DFT results

Within DFT-PBE, ZnGeCSe (R3m, No. 160) is found to have a density of states within about 0.4 eV of the Fermi energy of 0.051 states/eV per atom.

A neutral O vacancy defect (next to 2 Pt and 1 Rh) in RhPtO<sub>4</sub> (rhodium platinum oxide) (Cmmm, No. 65) (24-atom simulation cell) was studied in DFT-PBEsol, where its density of states within about 0.4 eV of the Fermi energy equals 0.634 states/eV per atom.

Within rSCAN, Sn<sub>4</sub>NbZrS<sub>6</sub>Se<sub>6</sub> (P3m1, No. 156) is found to have a density of states within about 0.4 eV of the Fermi energy of 0.138 states/eV per atom.

Neutral Mo on the Hf site in HfMoS<sub>4</sub> (hafnium molybdenum sulfide) (P-6m2, No. 187) (24-atom simulation cell) was studied in PBE+D3(BJ), where its density of states within about 0.4 eV of the Fermi energy equals 0.310 states/eV per atom.

A neutral Ti vacancy defect (site 1 of 2) in Ti<sub>4</sub>MoN<sub>5</sub> (titanium molybdenum nitride) (C2/m, No. 12) (30-atom simulation cell) was studied in DFT (LDA), where its density of states within about 0.4 eV of the Fermi energy equals 0.348 states/eV per atom.

Within SCAN, a neutral native Li interstitial in lithium metal (R-3m, No. 166) (36-atom simulation cell, +2% equibiaxial strain parallel to (111)) is found to have a density of states within about 0.4 eV of the Fermi energy of 0.436 states/eV per atom.

Within DFT (r2SCAN), Cd<sub>2</sub>TeS (P4/mmm, No. 123) is found to have a density of states within about 0.4 eV of the Fermi energy of 0.153 states/eV per atom and an energy of mixing ΔE<sub>mix</sub> (reference states: CdTe and CdS, both in space group Fm-3m) of 98.30 meV per atom.

La at the Ta position in TaIrO<sub>4</sub> (tantalum iridium oxide) (Pmn2<sub>1</sub>, No. 31) (on 1 of 4 sublattice sites) was studied in DFT-PBEsol, where its density of states within about 0.4 eV of the Fermi energy equals 0.270 states/eV per atom.

Within rVV10, Au substituting for Ag in Li2AgSn (F-43m) (1 in 8) is found to have a density of states within about 0.4 eV of the Fermi energy of 0.257 states/eV per atom.

Within DFT-PBEsol, Si at the Be position (6-fold site) in intermetallic Be<sub>5</sub>Au (F-43m, No. 216) (doped with 20% silicon) is found to have a density of states within about 0.4 eV of the Fermi energy of 0.268 states/eV per atom.

Within DFT-PBE, S at the C position (site 2 of 2) in Hf<sub>4</sub>C<sub>3</sub>N (R-3m, No. 166) (on 1 of 12 sublattice sites) is found to have a density of states within about 0.4 eV of the Fermi energy of 0.210 states/eV per atom.

Within AM05, a 2D form of MoWTe<sub>4</sub> (molybdenum tungsten telluride) is found to have a density of states within about 0.4 eV of the Fermi energy of 0.260 states/eV per atom.

Within DFT (LDA), neutral S on the W site in WNbS<sub>3</sub>Se (P3m1, No. 156) (24-atom simulation cell) (remark: doubtful) is found to have a density of states within about 0.4 eV of the Fermi energy of 0.545 states/eV per atom.

Within DFT (LDA), a neutral native Hf interstitial in Hf<sub>3</sub>Ni<sub>2</sub>Si<sub>3</sub> (hafnium nickel silicide) (Cmcm, No. 63) (48-atom simulation cell) is found to have a density of states within about 0.4 eV of the Fermi energy of 0.485 states/eV per atom.

A neutral C vacancy defect in YbC<sub>6</sub> (ytterbium carbide) (P6<sub>3</sub>/mmc, No. 194) (56-atom simulation cell) was studied in DFT-PBEsol (remark: doubtful), where its density of states within about 0.4 eV of the Fermi energy equals 0.412 states/eV per atom.

Within DFT-PBE, a neutral Ti vacancy in TiTaNbC3 (P2/m) (24-atom cell) is found to have a density of states within about 0.4 eV of the Fermi energy of 0.277 states/eV per atom.